Simulation summary

Compound  System  Method  Remark  Result
Al₂O₃ (amorphous)  reaction Al-O + H2 → Al-H + H-O of one molecule with one Al-O bond, attack on Al bonded to 5 O, cleaving one typical 1.78 Å bond to O that links 3 Al, at 129° and 136° to that bond  PBE0-D3(BJ) on r²SCAN+rVV10 geometries  barely checked against measurements; a learned potential made the glass; other bonds change too; probably about 0.2 eV too low, to judge by coupled cluster on molecules; the search is unsure in glasses with a metal; the attacked bond doesn't fully break; a higher saddle may lie on the way  transition-state energy (relative to the free gas and the empty glass) 2.77 eV; activation barrier (from the molecule's lowest state beside the bond) 2.55 eV
methylated amorphous SiO₂ with 2.8 × 10¹⁴ Si-CH₃/cm² and 1.4 × 10¹⁴ OH/cm² (SiOCH model)  reaction O-[C5H15N2Si]* + Ru(EtCp)2 → O-Ru(EtCp)* + [C5H15N2Si]EtCp (Ru(EtCp)2 = bis(ethylcyclopentadienyl)ruthenium) at a full inhibitor layer of tris(dimethylamino)(methyl)silane (bound by SiMe(NMe2)3 + H* → SiC5H15N2* + C2H7N; 0.7 per nm²), 1.45 nm² surface unit cell  r²SCAN+rVV10  not checked against measurements; from a constrained structure, not a true saddle; one patch of a glass that a learned potential made; the slab may have a lower form  transition-state energy (relative to the separated reactants) 3.51 eV; activation barrier (from the adsorbed state) 4.22 eV
clean W(110) surface  reaction [S]* + Zr(NMe2)4 → NMe2* + [S]Zr(NMe2)3* (Zr(NMe2)4 = tetrakis(dimethylamido)zirconium) at a full inhibitor layer of butanethiol (bound by BuSH → C4H9* + S* + ½ H2; 2.7 per nm²), 1.48 nm² surface unit cell  optB88-vdW//r²SCAN+rVV10  not checked against measurements; from a constrained structure, not a true saddle  transition-state energy (relative to the separated reactants) -0.07 eV; activation barrier (from the adsorbed state) 0.90 eV
a-Si₃N₄ surface bearing 4.3 NH₂ groups and 4.3 NH groups per nm²  reaction N-H* + HfCp(NMe2)3 → N-Hf(C5H5)(NMe2)2* + HNMe2 (HfCp(NMe2)3 = (cyclopentadienyl)tris(dimethylamido)hafnium) at a full inhibitor layer of CF3COOH (bound by CF3COOH + NH2* → C2O2F3* + NH3; 3.4 per nm²), less one molecule per cell,, 1.16 nm² surface unit cell  optB88-vdW//r²SCAN+rVV10  not checked against measurements; an unconfirmed saddle; its edge-sharing tetrahedra may be unusually reactive; one patch of a glass that a learned potential made; the slab has a lower form  transition-state energy (relative to the separated reactants) 0.20 eV; activation barrier (from the adsorbed state) 1.52 eV; shift of the transition-state energy by the inhibitor (inhibited less uninhibited surface, each at its best site) 0.81 eV